Calculated properties

r²SCAN+rVV10 run on Al2 S6 Ta1 Zn1 (space group P1, #1) finished: volume = 18.4 Å³ per atom
r2SCAN run on As3 Li3 Mg1 Mn4 Si1 (space group Pmm2, #25) finished: net magnetic moment = 0.00 μB per atom
r²SCAN+U+rVV10 run on N2 O7 V1 (space group P4/ncc, #130) finished: density = 2.46 g/cm³, energy above competing phases = 105 meV/atom
a fit to the RPA's screening (on r²SCAN's bands) run on Ge1 Mg1 O3 (space group R-3c, #167) finished: inverse range of the screening = 1.42 Å⁻¹
PBEsol+DMFT at 600 K with a fixed double counting, paramagnetic run on C2 Co2 La1 Y1 (space group P-4m2, #115), double counting: fixed, bands: pbesol, kelvin: 600 finished: paramagnet's gap by DMFT = 0.0 eV, mass enhancement by DMFT = 2.39, electronic heat capacity coefficient γ by DMFT, per formula unit = 44.3 mJ/(mol K²), paramagnet's largest lasting local moment along one axis by DMFT = 0.71 μB, largest instantaneous local moment along one axis by DMFT = 1.56 μB
r2SCAN run on O6 Sc1 Si2 (space group P3, #143) finished: formation energy = -3.02 eV per atom
r²SCAN+U run on Cd2 Mg13 Ni3 O21 Zn3 (space group Cm, #8) finished: density = 5.09 g/cm³, energy above competing phases = 49 meV/atom
r2SCAN run on Mn1 N2 W1 (space group R3m, #160) finished: bulk modulus = 260 GPa
r²SCAN+rVV10 run on Bi1 O6 Ti2 (space group P-1, #2) finished: net magnetic moment = 0.00 μB per atom
r2SCAN run on B2 C1 Mn2 W1 (101) (space group Cmmm, #65) finished: surface energy = 1.93 J/m²
r2SCAN run on Ga3 O6 Y1 (space group P2_1/c, #14) finished: density = 5.48 g/cm³, energy above competing phases = 70 meV/atom, cohesive energy = 5.47 eV/atom
r2SCAN run on O4 Sc1 Y1 (space group P2_1/c, #14) finished: formation energy = -3.16 eV per atom